Simulation summary

Calculations on the etch step (*Ge)2(*GeH)GeCl + HCl(g) → (*Ge)2GeCl2 + *GeH2 (HCl breaking the Ge-Ge dimer bond) on (2×1)-reconstructed Ge(100) surface with each dimer atom capped by a single H (1.28 nm² surface cell) with transition-state theory on RPBE//r²SCAN+rVV10 (remark: r2SCAN+rVV10 missed its lab check on barriers) yield a common logarithm of the rate in s⁻¹ per empty site for crossing the barrier from the gas at 1 Torr and 25 °C of -24.6, a common logarithm of the rate in s⁻¹ per empty site for crossing the barrier from the gas at 1 Torr and 250 °C of -12.7 and a common logarithm of the rate in s⁻¹ per empty site for crossing the barrier from the gas at 1 Torr and 600 °C of -6.2.